Computed values

KMnBr$_3$ [No. 62] / r²SCAN+U+rVV10 shifted to the HSE06 gap / refractive index at 589 nm (along a): 1.88 / refractive index at 589 nm (along b): 1.90 / refractive index at 589 nm (along c): 1.89
CaGd$_4$O$_7$ [No. 2] / r²SCAN shifted to the HSE06 gap / refractive index at 589 nm (at 50° from b): 1.97 / refractive index at 589 nm (at 32° from c): 2.01 / refractive index at 589 nm (nearly perpendicular to the bc plane): 2.02
TlScIn$_2$Br$_6$ [No. 148] / r²SCAN+rVV10 shifted to the HSE06 gap / refractive index at 589 nm (across c): 2.27 / refractive index at 589 nm (along c): 2.25
PN$_4$H$_8$At [No. 125] / r²SCAN+rVV10 shifted to the HSE06 gap / refractive index at 589 nm (across c): 1.78 / refractive index at 589 nm (along c): 1.71